Simulation summary

| Compound | Space group | Case | Functional | Result |
|---|---|---|---|---|
| SrPbH2O2ClBr | P3m1 | +1.6% uniaxial strain along [11-20], other dimensions held | HSE06+BSE | refractive index at 589 nm including excitonic effects 2.124 |
| Au-Ag-Cu-Sn compound AuAg₄CuSn₄ | Pm | +1% biaxial strain in the (100) plane, other dimensions held | r2SCAN meta-GGA | near-Fermi-level density of states (DOS, window half-width ≈ 0.2 eV) 0.300 states/eV per atom |